Computed values

r2SCAN ΔSCF on r2SCAN+rVV10 geometries gives a surface Ru atom (bonded to H and 9 Ru, and to Si of the adsorbate; 0.1 Å above the adsorbate-free surface's top heavy atom; one of 2 alike) beside reacted SiH2(NHtBu)2 (split into C8H21N2Si (on Ru) and H (on Ru)) on adsorbate-free Ru (0001) facet (0.63 nm⁻² coverage) (remark: its lab check passed, but had no case like this; other products may be lower) a core-level Ru 3d5/2 binding energy (from the Fermi level, calibrated to one measured line) of 279.61 eV, a core-level Ru 3d5/2 binding-energy shift (relative to the substrate's own line) of -0.38 eV, an initial-state part of the Ru 3d5/2 shift (relative to the substrate's own line) of -0.41 eV and a final-state (screening) part of the Ru 3d5/2 shift (relative to the substrate's own line) of 0.03 eV.